At the G0W0@ωB97X-D3(BJ)//ωB97X-D3(BJ) level, gaseous SeCl(NEtMe) (name: chloro(ethylmethylamido)selenium) (remark: not checked against measurements) shows a binding energy of occupied level 15, counted from the highest, with levels of like energy grouped of 21.5 eV, a binding energy of occupied level 16, counted from the highest, with levels of like energy grouped of 22.5 eV, a binding energy of occupied level 17, counted from the highest, with levels of like energy grouped of 24.5 eV, a binding energy of occupied level 18, counted from the highest, with levels of like energy grouped of 25.1 eV and a binding energy of occupied level 19, counted from the highest, with levels of like energy grouped of 28.8 eV.